Calculated properties

compound & symmetry & system & functional & remark & result \\
\hline
corundum (Al2O3) & - & nearest-neighbor Ca(Al)–C(O) pair, charge 0, spin 1/2, about C1 symmetry, nucleus: C with 1 O at 1.51 Å, 3 Al at 1.91 to 2.14 Å and 1 Ca at 2.31 Å, part of the defect and with the most spin & r2SCAN on HSE06 geometries & this charge is never the stable one & net spin on the atom (in its Voronoi cell) 0.631 electrons \\
zircon-type HfSiO4 & - & Ni(Hf), charge -2, spin 1, about C2v symmetry, nucleus: Ni with 6 O at 2.07 to 2.20 Å, part of the defect and with the most spin & r2SCAN on HSE06 geometries & - & net spin on the atom (in its Voronoi cell) 1.760 electrons \\
zincblende GaP & #216 & nearest-neighbor S(P)–N(P) pair, charge 0, spin 1/2, about Cs symmetry, nucleus: Ga with 1 N at 2.05 Å, 2 P at 2.43 to 2.44 Å and 1 S at 2.59 Å, with the most spin & DFT-HSE06 & this charge is never the stable one & net spin on the atom (in its Voronoi cell) 0.208 electrons; net s spin on the atom (in its PAW sphere) 0.133 electrons; net p spin on the atom (in its PAW sphere) 0.037 electrons; net d spin on the atom (in its PAW sphere) 0.010 electrons \\
tetragonal SrTiO3 & - & Mo(Ti), charge -1, spin 3/2, about C4h symmetry, nucleus: Ti with 6 O at 1.88 to 1.99 Å, 3.9 Å from the atom with the most spin, mean of 6 alike & DFT-HSE06 & some of the distortion may be the host's own & net spin on the atom (in its Voronoi cell) 0.084 electrons; net p spin on the atom (in its PAW sphere) 0.001 electrons; net d spin on the atom (in its PAW sphere) 0.084 electrons \\
sinoite (Si2N2O) & - & nearest-neighbor P(Si)–C(N) pair, charge -1, spin 1/2, about C1 symmetry, nucleus: Si with 1 O at 1.63 Å and 3 N at 1.71 to 1.74 Å, 3.0 Å from the atom with the most spin & PBEsol on HSE06 geometries & this charge is never the stable one & net spin on the atom (in its Voronoi cell) 0.014 electrons \\
4H-SiC & - & nearest-neighbor Mg(Si)–C(Si) pair, 4H polytype, charge +1, spin 3/2, on the hexagonal site of Si and the quasi-cubic site of Si, about Cs symmetry, nucleus: Mg with 4 C at 2.13 to 2.24 Å, part of the defect, 3.02 Å from the atom with the most spin & DFT-HSE06 & - & net spin on the atom (in its Voronoi cell) 0.096 electrons; net s spin on the atom (in its PAW sphere) -0.010 electrons; net p spin on the atom (in its PAW sphere) 0.033 electrons; net d spin on the atom (in its PAW sphere) 0.014 electrons \\
Si-I & - & nearest-neighbor Sb(Si)–Pt(Si) pair, charge 0, spin 1/2, about Cs symmetry, nucleus: Si with 1 Pt at 2.33 Å and 3 Si at 2.33 to 2.36 Å, 2.33 Å from the atom with the most spin & r2SCAN on HSE06 geometries & - & net spin on the atom (in its Voronoi cell) 0.210 electrons \\
alpha-quartz SiO2 & P3221 & Al on Si's site next to S on O's site, charge +2, spin 1/2, about C1 symmetry, nucleus: Si with 3 O at 1.58 to 1.59 Å and 1 S at 2.35 Å, 2.35 Å from the atom with the most spin & DD-PBE0 on HSE06 geometries & - & net spin on the atom (in its Voronoi cell) -0.001 electrons \\
monoclinic ZrO2 & #14 & Rh(Zr), charge 0, spin 1/2, about C1 symmetry, nucleus: Rh with 6 O at 1.90 to 2.21 Å, part of the defect and with the most spin & DFT-HSE06 & - & net spin on the atom (in its Voronoi cell) 0.706 electrons; net s spin on the atom (in its PAW sphere) 0.003 electrons; net p spin on the atom (in its PAW sphere) 0.003 electrons; net d spin on the atom (in its PAW sphere) 0.691 electrons \\
monoclinic HfO2 & P21/c & Nb on Hf's site next to S on O's site, charge -1, spin 1, on the O site with 3 Hf at a mean 2.08 Å, about C1 symmetry, nucleus: Nb with 6 O at 2.16 to 2.25 Å and 1 S at 2.34 Å, part of the defect and with the most spin & PBEsol on HSE06 geometries & - & net spin on the atom (in its Voronoi cell) 1.262 electrons \\
ordered Hf0.5Zr0.5O2 & #7 & Pt(Hf), polar orthorhombic phase, Hf and Zr in alternate (001) planes, charge -1, spin 1/2, about C1 symmetry, nucleus: Pt with 5 O at 2.02 to 2.20 Å, part of the defect and with the most spin & r2SCAN on HSE06 geometries & - & net spin on the atom (in its Voronoi cell) 0.642 electrons \\
β-Si3N4 & #176 & Rh(Si), charge -2, spin 3/2, about Cs symmetry, nucleus: Si with 4 N at 1.64 to 1.76 Å, 3.08 Å from the atom with the most spin, mean of 2 alike & DFT-HSE06 & - & net spin on the atom (in its Voronoi cell) 0.014 electrons; net s spin on the atom (in its PAW sphere) 0.001 electrons; net p spin on the atom (in its PAW sphere) 0.004 electrons; net d spin on the atom (in its PAW sphere) 0.005 electrons \\
β-Ga2O3 & C2/m & Be on Ga's site next to Cl on O's site, charge +1, spin 1/2, on the Ga site with 4 O at a mean 1.84 Å and the O site with 3 Ga at a mean 1.91 Å, about C1 symmetry, nucleus: Ga with 4 O at 1.82 to 1.94 Å, 1.94 Å from the atom with the most spin & DD-PBE0 on HSE06 geometries & - & net spin on the atom (in its Voronoi cell) -0.006 electrons \\
wurtzite GaN & - & Pd(Ga), charge 0, spin 3/2, about C3v symmetry, nucleus: Pd with 4 N at 2.09 Å, part of the defect and with the most spin & DFT-HSE06 & - & net spin on the atom (in its Voronoi cell) 1.446 electrons; net s spin on the atom (in its PAW sphere) -0.007 electrons; net p spin on the atom (in its PAW sphere) 0.058 electrons; net d spin on the atom (in its PAW sphere) 1.258 electrons; net f spin on the atom (in its PAW sphere) 0.002 electrons \\
bixbyite In2O3 & - & nearest-neighbor F(i)–Mo(In) pair, charge 0, spin 1, on the In site with 6 O at a mean 2.19 Å, about C1 symmetry, nucleus: Mo with 6 O at 1.96 to 2.17 Å and 1 F at 2.07 Å, part of the defect and with the most spin & PBEsol on HSE06 geometries & - & net spin on the atom (in its Voronoi cell) 1.351 electrons \\
cubic InP & #216 & nearest-neighbor V(In)–N(P) pair, charge -2, spin 1/2, about Cs symmetry, nucleus: In with 4 P at 2.55 to 2.58 Å, 2.56 Å from the atom with the most spin, mean of 2 alike & DFT-HSE06 & - & net spin on the atom (in its Voronoi cell) 0.005 electrons; net s spin on the atom (in its PAW sphere) -0.004 electrons; net p spin on the atom (in its PAW sphere) -0.004 electrons; net d spin on the atom (in its PAW sphere) 0.009 electrons \\